Calculated properties

1. Ni₂Si₄TaTi (Pmm2): optB86b-vdW atomic volume 13.5 Å³/atom